Compound  Space group  Theory  Magnetic moment per atom [μB per atom]
BaBe2(BO3)2  Fddd  r²SCAN  0.00